Simulation summary

When an I atom (bonded to 2 Zn of the surface) of reacted SiH2I2 (split into H2ISi (on O and Zn) and I (on Zn)) on bare w-ZnO(10-10) (0.75 nm⁻² coverage) is calculated with HSE06 ΔSCF on r²SCAN+rVV10 geometries (remark: not checked against measurements; other products may be lower), the chemical shift ΔEb of the iodine 3d5/2 binding energy relative to iodine bonded to silicon in SiH2I2 vapour is -1.69 eV.
We ran PBEsol ΔSCF on r²SCAN+rVV10 geometries on an I atom (bonded to 4 Ta of the surface; one of 2 alike) of reacted SiH2I2 (split into SiH (on Ta), H (on Ta) and 2 × I (on Ta)) on bare Ta(110) (coverage 0.81 per nm²) (remark: not checked against measurements; other products may be lower) and found that its I 3d5/2 BE shift (after adding the work function of the surface without adsorbates, reference: I attached to Si in SiH2I2 vapor) is -1.33 eV.